MgCdSSe [P3m1], at a pressure of 3 GPa; TASK; harmonic mean of the directional hole effective masses: 0.616 m_0
In$_{3}$Al$_{2}$NP$_{4}$ [Imm2]; rMS-RPBEl; harmonic mean of the directional hole effective masses: 0.411 m_0
In$_{5}$P$_{4}$Sb [Cm]; r2SCAN+D3(BJ) (remark: doubtful); harmonic mean of the directional hole effective masses: 0.132 m_0
Li$_{2}$BeSnTe$_{4}$ [I$\bar{4}$]; rMGGAC; harmonic mean of the directional hole effective masses: 0.496 m_0
Mg$_{4}$BiSbAs$_{2}$O$_{12}$ [Amm2]; DFT (r2SCAN) (remark: doubtful); harmonic mean of the directional hole effective masses: 3.155 m_0
Na$_{2}$AsF$_{5}$ [I4mm]; DFT (r2SCAN); harmonic mean of the directional hole effective masses: 3.021 m_0
BaCaTiSe$_{4}$ [P4/nbm]; DFT (PBEsol) (remark: doubtful); harmonic mean of the directional hole effective masses: 3.609 m_0
HgPb$_{3}$STe$_{3}$ [R3m]; OFR2; harmonic mean of the directional hole effective masses: 0.260 m_0
Ca$_{2}$InSbO$_{6}$ [C2/m]; r2SCAN+D3(BJ)-ATM; harmonic mean of the directional hole effective masses: 1.677 m_0
CuAgZnSiSTe$_{3}$ [P1]; DFT (r2SCAN) (remark: doubtful); harmonic mean of the directional hole effective masses: 0.273 m_0
BaGaAlS$_{4}$ [P4/nbm]; DFT (r2SCAN); harmonic mean of the directional hole effective masses: 0.768 m_0
GaAlS$_{3}$ [Cc]; DFT (PBEsol) (remark: doubtful); harmonic mean of the directional hole effective masses: 0.898 m_0